LiRhS2 (space group P-3m1) by r2SCAN meta-GGA -> high-frequency dielectric constant ε_∞ (r2SCAN) 11.70
CsSrCl3 (space group Pnma) by DFT (PBE) -> ρ 2.97 g cm⁻³, atomization energy per atom 3.68 eV per atom